Task: estimate the DFT-r2SCAN result for AsF3 (Pna21).
Answer: calculated bandgap 6.17 eV

Task: estimate the DFT-r2SCAN result for TaSiS (P4/nmm).
Answer: total magnetic moment per atom 0.00 μB/atom

Q: What does r2SCAN, of the electrons alone give for SbSeBr (Pnma)?
A: The refractive index is 2.859 and the refractive index anisotropy (Δn) is 0.710.

Task: estimate the DFT-r2SCAN result for PtGeS (Pmn21).
Answer: V/N 17.6 Å³ per atom

Task: estimate the a learned potential, quasi-harmonic to first order, on a structure that the potential relaxed and DFT didn't result for ordered CaAgSb0.5As0.5 (P3m1).
Answer: average linear thermal expansion coefficient at 300 K (machine-learning potential) 25.6 ×10⁻⁶ K⁻¹, mean Grüneisen constant at 300 K using a machine-learned force field 2.40, MLIP-predicted isochoric thermal pressure coefficient at 300 K 4.16 MPa/K, linear thermal expansion coefficient along the a axis at 300 K from a machine-learning potential 2.5 ×10⁻⁶ K⁻¹, MLIP-predicted axial thermal expansion coefficient αb at 300 K 2.5 ×10⁻⁶ K⁻¹ and αc (300 K, MLIP) 71.9 ×10⁻⁶ K⁻¹

Task: estimate the r2SCAN+rVV10 result for LiSrP (P63/mmc).
Answer: V/N 22.0 Å³ per atom

Q: What does DFT-PBEsol give for CaN2 (I4/mmm)?
A: The ω_log is 26.3 meV, the London magnetic penetration depth of the defect-free crystal is 42 nm, the coherence length ξ of the defect-free superconductor is 671 nm, the relative width of the superconducting gap distribution on the Fermi surface is 65 % and the twice the first moment of the Eliashberg function α²F(ω) is 683 meV².

Q: What does r2SCAN+rVV10 give for Ag2GaSe2I (I-4m2)?
A: The E_f is -0.38 eV atom⁻¹.